Computed values

Within Boltzmann equation in PET-MAD, on a structure that the potential relaxed and DFT didn't, with Bi's mass set to 74.9, AcBi in Fm-3m (temperature: 300, mass of: Bi, mass: 74.9) is found to have a lattice thermal conductivity anisotropy ratio κ_max/κ_min at 300 K (BTE, machine-learned potential, one element's mass changed) of 1.00, an average phonon linewidth-to-frequency ratio at 300 K from the Boltzmann transport equation using a machine-learned potential with the mass of one element altered of 1.40 %, an off-diagonal share of the phonon thermal conductivity at 300 K (BTE, machine-learned force field, mass of one atomic species changed) of 1.00 %, a relative contribution of four-phonon processes to the scattering of heat-carrying modes at 300 K, from the Boltzmann transport equation with a machine-learned potential and one element's atomic mass modified of 15.0 % and a κ-weighted median phonon MFP at 300 K with mass substitution on one element (Boltzmann transport, ML force field) of 49.6 nm.